Computed values

| crystal | symmetry | system | functional | remark | result |
|---|---|---|---|---|---|
| amorphous indium zinc oxide with an atomic In:Zn ratio of 1:2 | - | O atom (bonded to 4 Zn; 2.85 Å from the defect) at interstitial H (charge -1; as H on metal; nearest metals Zn at 1.9 Å, In at 1.9 Å, Zn at 1.9 Å, Zn at 3.2 Å and Zn at 3.2 Å) | r²SCAN | not checked against measurements; a learned potential made the glass; usually not the lowest form at this charge; includes a lasting rearrangement of the glass; without the cell's charged background, about 0.2 eV higher per unit of positive charge; with the core hole its sign may differ | initial-state oxygen 1s core-electron binding energy minus its mean value in the film without defects 0.24 eV; initial-state ΔBE(O 1s) vs. the same atom without the defect 0.17 eV |
| atomic B on the Si-terminated C49-TiSi2(021) surface | - | axes a < c < b, 1.2 B atoms/nm², most stable site | rev-vdW-DF2 | this method missed its lab check on pure metals; the real surface would probably be partly covered by its own adatoms | ΔE_B = E(B*) + (3/2) E(H₂, gas) − E(*) − E(BH₃, gas) -0.78 eV |
| CH₃CH₂OH(ads) → CH₂CH₂OH(ads) + H(ads) on Mo(110) at a C₆H₆ precoverage of 1.7 nm⁻² | - | 1.75 nm² of surface per periodic cell | harmonic transition-state theory on rev-vdW-DF2 | this method missed its lab check on clean surfaces' barriers; any barrier to entering the layer is left out | log10 of the reactive sticking coefficient at 300 °C, neglecting site blocking by the layer -3.0 |
| RhCl(PF₃)₂ on B-precovered Rh(111) (23.5 B/nm²) | - | 1.57 nm² of surface per periodic cell | rev-vdW-DF2 | the surface itself rearranges; a bond is so stretched that an adsorbate may be little more than its pieces; the layer rearranges into a higher form than its reference, and a lower one may exist; it may split as it lands; the layer has a lower arrangement that the search missed; the search may have missed a lower arrangement of the layer | d_min(Rh–B), adsorbate Rh to surface B 2.17 Å; minimum Rh(ads)-Rh(surf) bond distance 2.95 Å; d_min(Cl–B), adsorbate Cl to surface B 1.82 Å; longest Rh–P bond in the adsorbed species 2.31 Å; longest F–P bond in the adsorbed species 1.58 Å |
| galena (PbS) | Fm3̄m | P on the S site (P_S) | r2SCAN+rVV10 | - | Bader charge of the P atom in charge state -1 -1.11 e |
| Au_5 on TiN(111):F, with F in all sites of the next N layer | - | most stable isomer lying flat on the surface | r2SCAN+rVV10 | an idealized termination | shortest Au-Au distance in the cluster 2.58 Å; shortest bond length to surface F 3.24 Å; Q_Bader of the cluster -0.13 e; net Hirshfeld spin moment of the cluster 0.7 μB; adhesion energy relative to the free cluster frozen in its supported geometry (positive = bound) 0.98 eV |
| amorphous indium gallium oxide with an atomic In:Ga ratio of 1:5 | - | O atom (bonded to 1 In and 2 Ga; 3.66 Å from the defect) at interstitial H (charge -1; as a hydroxyl; nearest metals Ga at 2.2 Å, Ga at 2.4 Å, In at 2.7 Å, In at 3.0 Å and Ga at 3.2 Å) | HSE06 on r2SCAN geometries | such values missed their lab check; a learned potential made the glass; metals trap two of the electrons, and in HSE06 such forms are almost never as stable as charge +1; includes a lasting rearrangement of the glass | ¹⁷O NMR quadrupolar coupling parameter C_Q 5.02 MHz |
| CaMgSi₂O₆ in the amorphous state | - | reaction Mg-O + NH3 → Mg-NH2 + H-O of one molecule with one Mg-O bond, at one 2.1 Å bond picked for a low transition state, with the attacked Mg bonded to 5 O, and the leaving O to 1 Si, 2 Mg and 1 Ca at angles of 94°, 96° and 163° to the bond | rev-vdW-DF2 on r2SCAN+rVV10 geometries | the same calculation in r2SCAN+rVV10 missed its lab check on reaction energies; a learned potential made the glass; other bonds change too; the search is unsure in glasses with a metal | ΔE_rxn (vs. free molecule + empty glass, negative = favourable) 0.64 eV |
| zinc-blende ZnS | F-43m | Cu on Zn's site, net spin 1 μB at charge 0 and 0 μB at charge -1 | HSE | from an extrapolated curve; such barriers missed their lab check, and real ones can be far lower | classical hole-capture energy barrier from the crossing of the configuration-coordinate curves, initial charge -1 0.70 eV |
| c-Si | - | C–Cr defect pair (C_Si–Crᵢ), net magnetization 5 μB (q = +1), 4 μB (q = 0), metastable geometry for q = 0 | r²SCAN | the pair isn't bound at some charges; such values missed their lab check | emission bandwidth at 0 K for hole capture by a center of charge 0 0.13 eV |
| cubic Y₂O₃ | - | O self-interstitial (Oᵢ), total magnetic moment 1 μB for q = +1 and 0 μB for q = 0 | HSE | - | donor level (0/+) above Ev 0.80 eV; donor level (0/+) below Ec 4.86 eV |
| HfZrO₄ | Cmmm | Re on the Hf site (Re_Hf), chemical potentials referenced to the elemental phases | rev-vdW-DF2 with HSE06 band edges | not checked against measurements | ΔHf (EF = E_VBM + Eg/2) 7.21 eV; equilibrium charge state for a mid-gap Fermi level 1 e |